Compound; Symmetry; System; Functional; Remark; Result
Cl adsorbed on Mo(111); -; 1.9 chlorine atoms per square nanometre, energetically most favourable site; rev-vdW-DF2; this method missed its lab check on pure metals; adsorption energy of Cl referenced to gaseous HCl minus ½ H2, negative if exothermic -2.15 eV
breaking of the Ge-H bond of GeH3-H by HF2⁻ ions accompanied by NH4⁺ in aqueous solution; -; 3 extra explicit H2O, [preassociated etchant] = 1 M, direct route, no adduct; PBE0-D3(BJ)/SMD//B3LYP-D4; this method missed its lab check; "ΔG of the reactant complex vs. separated reactants (25 °C) 28.3 kJ mol⁻¹; Gibbs free energy of activation for Ge–F bond formation, Ge–H bond cleavage and H transfer at 25 °C relative to the separated reactants 121.5 kJ mol⁻¹; ΔG of the product complex vs. separated reactants (25 °C) 24.9 kJ mol⁻¹"
C_O with added F near the a-SiO2/a-InGaZnO4 interface; -; at a depth of 5.4 Å in amorphous InGaZnO4 from interface 1; HISS; "one site in one model; includes a wider rearrangement of the stack; an unsure charge correction; its depth differs with its charge; not checked against measurements"; energy released on binding a free F atom, with the defect in charge state +4 both before and after 3.09 eV
tetragonal N2TaTi; I4_1/amd; vacancy-mediated Bi diffusion, ordered alloy, substitutional on the N site, paired with a N vacancy; optB86b-vdW on r2SCAN geometries; the same calculation in r2SCAN missed its lab check; diffusion activation energy at constant vacancy concentration 1.75 eV
(0001) face of wurtzite-structure ZnO after hydroxylation, carrying 5.6 OH bridges per nm²; -; "surface Zn atom (bonded to 3 O, and to Cl of the adsorbate; 1.3 Å below the adsorbate-free surface's top heavy atom) beside reacted Si2Cl6 (split into Cl5Si2 (on O) and Cl (on Zn)), adsorbate coverage of 0.92 per nm²"; PBEsol ΔSCF on r2SCAN+rVV10 geometries; "its lab check passed, but had no case like this; the slab has an unscreened polarization field; the slab's own field lowers the top's lines by roughly 0.2 eV against the substrate's; its calibration, in a metal, may not carry over; other products may be lower"; binding energy Eb of the zinc 2p3/2 level with respect to the vacuum level of the surface without adsorbates (calibrated to one measured line) 1024.38 eV
Eu-doped, O-deficient tetragonal ZrO2 (P42/nmc) with Eu on 12.5% of cation sites and compensating vacancies on 3.12% of O sites; -; unstressed, disorder represented by a single Zr28Eu4O62 quasirandom cell; HSE06; "not checked against measurements; the tetragonal cell is distorted, and is tetragonal only on average"; "shortest cell edge in the pseudocubic setting 5.142 Å; pseudocubic lattice parameter bpc, with apc ≤ bpc ≤ cpc 5.143 Å; longest cell edge in the pseudocubic setting 5.170 Å"
gas-phase reaction Al(CH3)3 + HOSiH2OSiH2OH → Al(OSiH2OSiH2OH)(CH3)2 + CH4; -; "path: direct proton transfer from the second OH; second reactant: a molecular model of a pair of neighbouring silanols; surface modeled: silica"; ωB97X-D3(BJ); -; "entropy of activation at 298 K and 1 bar (singlet pathway, from separated reactants) -191.2 J/(mol K); ZPE contribution to ΔH‡ relative to the separated reactants on the singlet surface -1.5 kJ mol⁻¹"
amorphous indium gallium zinc oxide with an atomic ratio of In:Ga:Zn = 3:2:1; -; "Ga atom (bonded to 4 O; 3.72 Å from the defect) at interstitial H (charge -1; as H on metal; nearest metals In at 1.8 Å, In at 2.2 Å, Zn at 2.8 Å, In at 3.2 Å and Ga at 3.4 Å)"; HSE06 on r2SCAN geometries; "such values missed their lab check; a learned potential made the glass; usually not the lowest form at this charge"; ⁷¹Ga QCC (C_Q) 14.2 MHz
O2 adsorbed on hydroxylated α-Al2O3(1-102), with 4.1 terminal OH and 4.1 bridging OH per nm²; -; coverage 0.82 per nm², intact; r2SCAN+rVV10; not checked against measurements; Ead (negative values indicate attraction to the surface) -0.25 eV
bare Ge(100) in the p(2×2) buckled-dimer reconstruction; -; "C atom (in C4H10N; bonded to 3 H and C; one of 2 alike) of the adsorbed product of the step SiH2(NEt2)2 → SiH2(NEt2)* + NEt2*, adsorbate coverage of 0.78 per nm²"; r2SCAN+rVV10; the product may have lower forms; "d(C–H) 1.09 Å; C-C bond distance 1.52 Å; vertical position with respect to the top non-H surface atom prior to adsorption 3.4 Å"
In-N bond-breaking step in wet etching of InN (modeled by the In(NH2)2(NH3)-NHIn(NH2)2(NH3) cluster) by liquid water; -; extra explicit H2O: 3, medium: pure water, reaction: hydrolysis; ωB97M-V/SMD//B3LYP-D4; "this method missed its lab check; includes the metal's uptake of water; the metal may hold too few waters; forms with a further bridge, which can be much lower, were left out"; "electronic energy of the reactant complex relative to the isolated reactants -257.3 kJ mol⁻¹; electronic activation energy ΔE‡ for breaking the In–N bond, referenced to infinitely separated reactants -214.9 kJ mol⁻¹; electronic energy of the product complex relative to the isolated reactants -232.0 kJ mol⁻¹"
cleavage of the W–O bond by aqueous OH⁻ in the WO2(OH)-OWO2OH cluster model of WO3; -; extra explicit H2O: 6, etchant: 1 mol/L, reaction type: hydrolysis; LC-ωPBE-D3(BJ)/SMD//B3LYP-D4; "this method missed its lab check; the metal has fewer neighbors than in many solids, so may react far more easily than its film; the metal may hold too few waters; ωB97M-V's barriers on metals are below measured ones; forms with a further bridge, which can be much lower, were left out"; "ΔG‡(25 °C, largest rise from reactants or any earlier minimum) 39.0 kJ mol⁻¹; log₁₀(k_TST/s⁻¹) per bond (25 °C, [etchant] = 1 M) 6.0"